First-principles data

Q: What does DFT-PBEsol give for Y₂Sc₃N₅ (No. 12) (uniaxial strain ∥ [100]: +1.5%)?
A: The V/N is 12.6 Å³/atom.

Task: estimate the DFT-PBEsol result for La₂ScTi (No. 25).
Answer: V/N 26.4 Å³/atom